Computed values

At the DFT (r2SCAN) level, melt-quenched amorphous La$_2$O$_3$-SiO$_2$-TiO$_2$ (29.9 mol% La$_2$O$_3$ and 24.7 mol% TiO$_2$, balance SiO$_2$) (remark: a learned potential made the glass) shows a dielectric constant κ (static) of 16.5.

According to r2SCAN+rVV10, melt-quenched amorphous In$_{10}$Sb$_{48}$Se$_{15}$Te$_{27}$ (remark: a learned potential made the glass) has a density of 5.906 g/cm^3, a Young's modulus E of 27.3 GPa, a mean coordination of 2.97, an average distance between bonded atoms of 2.853 Å and a ΔE$_f$ of -0.0738 eV per atom.

At the r2SCAN+rVV10 level, melt-quenched amorphous C$_{0.65}$H$_{0.3}$Si$_{0.05}$ (mass density 2.087 g cm⁻³) (remark: a learned potential made the glass) shows a Young's modulus E of 174 GPa, a mean coordination of 3.42, an average distance between bonded atoms of 1.550 Å, a ΔE$_f$ of 0.287 eV per atom and a pressure of 5.4 GPa.

At the r2SCAN with HSE06's shift level, melt-quenched amorphous La$_{0.78}$Hf$_{0.11}$Mg$_{0.11}$O$_{1.5}$ (remark: a learned potential made the glass) shows a calculated Tauc gap energy E$_T$ of 5.00 eV and a refractive index at 633 nm of 2.057.

At the r2SCAN+rVV10 level, melt-quenched amorphous Ga$_{0.92}$In$_{0.08}$O$_{1.5}$ (remark: a learned potential made the glass) shows a density of 5.466 g/cm^3, a Young's modulus E of 123 GPa, an average cation coordination number of 4.77, an average distance between bonded atoms of 1.919 Å and a ΔE$_f$ of -1.99 eV per atom.

At the DFT (r2SCAN) level, amorphous Si58La30Ca12 oxide (remark: a learned potential made the glass) shows a dielectric constant κ (static) of 10.6.

At the r2SCAN+rVV10 level, melt-quenched amorphous Hf$_{0.85}$Ti$_{0.15}$O$_2$ (remark: a learned potential made the glass) shows a density of 8.782 g/cm^3, a Young's modulus E of 154 GPa, an average cation coordination number of 6.37, an average distance between bonded atoms of 2.086 Å and a ΔE$_f$ of -3.68 eV per atom.

According to r2SCAN+rVV10, melt-quenched amorphous Ti$_{0.5}$Zr$_{0.3}$Hf$_{0.2}$O$_2$ (remark: a learned potential made the glass) has a density of 5.581 g/cm^3, a Young's modulus E of 129 GPa, an average cation coordination number of 6.02, an average distance between bonded atoms of 2.035 Å and a ΔE$_f$ of -3.50 eV per atom.

At the r2SCAN with HSE06's shift level, melt-quenched amorphous ZnO-SnO$_2$-Ga$_2$O$_3$ (32.4 mol% SnO$_2$ and 11.7 mol% Ga$_2$O$_3$, balance ZnO) (remark: a learned potential made the glass) shows a refractive index at 633 nm of 2.016.

According to r2SCAN+rVV10, melt-quenched amorphous As$_{28}$In$_{11}$Se$_{61}$ (remark: a learned potential made the glass) has a density of 4.765 g/cm^3, a Young's modulus E of 18.2 GPa, an average distance between bonded atoms of 2.526 Å and a ΔE$_f$ of -0.177 eV per atom.

According to r2SCAN+D3, melt-quenched amorphous As$_{41}$S$_{59}$ (remark: a learned potential made the glass) has a calculated gap without tail states of 2.04 eV.

At the r2SCAN with HSE06's shift level, amorphous Hf54Al25La14Si7 oxide (remark: a learned potential made the glass) shows a calculated Tauc gap energy E$_T$ of 5.68 eV and a refractive index at 633 nm of 1.958.

According to DFT (r2SCAN), melt-quenched amorphous La$_2$O$_3$-TiO$_2$-ZrO$_2$ (34.2 mol% La$_2$O$_3$ and 29.5 mol% ZrO$_2$, balance TiO$_2$) (remark: a learned potential made the glass) has a dielectric constant κ (static) of 26.1.

At the r2SCAN with HSE06's shift level, melt-quenched amorphous Si$_{0.88}$Sr$_{0.12}$O$_x$N$_y$ (N/(N+O) = 0.83) (remark: a learned potential made the glass) shows a calculated Tauc gap energy E$_T$ of 4.62 eV and a refractive index at 633 nm of 1.972.

According to r2SCAN with HSE06's shift, melt-quenched amorphous In$_2$O$_3$/SiO$_2$-doped SnO$_2$ (12.4 mol% In$_2$O$_3$ and 12.4 mol% SiO$_2$) (remark: a learned potential made the glass) has a calculated Tauc gap energy E$_T$ of 2.48 eV and a refractive index at 633 nm of 2.019.

At the r2SCAN with HSE06's shift level, melt-quenched amorphous Si$_{0.66}$Zr$_{0.19}$La$_{0.15}$O$_x$N$_y$ (N/(N+O) = 0.16) (remark: a learned potential made the glass) shows a calculated Tauc gap energy E$_T$ of 4.77 eV and a refractive index at 633 nm of 1.820.

According to r2SCAN with HSE06's shift, melt-quenched amorphous Ge$_{24}$In$_{19}$Te$_{57}$ (remark: a learned potential made the glass) has a refractive index at 1550 nm of 4.309.

At the DFT (r2SCAN) level, melt-quenched amorphous Si$_{0.82}$Ba$_{0.18}$O$_{1.82}$ (remark: a learned potential made the glass) shows a dielectric constant κ (static) of 5.70.

According to r2SCAN with HSE06's shift, melt-quenched amorphous ZrO$_2$-Ta$_2$O$_5$-Sc$_2$O$_3$ (19.5 mol% Ta$_2$O$_5$ and 6.3 mol% Sc$_2$O$_3$, balance ZrO$_2$) (remark: a learned potential made the glass) has a calculated Tauc gap energy E$_T$ of 4.84 eV and a refractive index at 633 nm of 2.143.

At the r2SCAN with HSE06's shift level, amorphous Ge32Te36Se32 (remark: a learned potential made the glass; this method failed a lab check: Tauc gap, between like materials) shows a calculated Tauc gap energy E$_T$ of 0.880 eV.

At the r2SCAN with HSE06's shift level, melt-quenched amorphous Ga$_{25}$Ge$_{30}$Te$_{45}$ (remark: a learned potential made the glass) shows a refractive index at 1550 nm of 4.064.

According to r2SCAN+rVV10, melt-quenched amorphous Si$_{0.46}$B$_{0.15}$C$_{0.11}$N$_{0.28}$ (mass density 2.865 g cm⁻³) (remark: a learned potential made the glass) has a Young's modulus E of 239 GPa, a mean coordination of 3.73, an average distance between bonded atoms of 1.870 Å, a ΔE$_f$ of -0.358 eV per atom and a pressure of 2.4 GPa.

At the r2SCAN+D3 level, melt-quenched amorphous As$_{27}$Ga$_{13}$Ge$_{18}$Se$_{7.6}$Te$_{34.4}$ (remark: a learned potential made the glass) shows a formation energy E$_f$ of -0.0458 eV per atom.

According to r2SCAN with HSE06's shift, melt-quenched amorphous ZnO-SnO$_2$-GeO$_2$-In$_2$O$_3$ (25.9 mol% SnO$_2$, 11.4 mol% GeO$_2$ and 3.6 mol% In$_2$O$_3$, balance ZnO) (remark: a learned potential made the glass) has a refractive index at 633 nm of 2.039.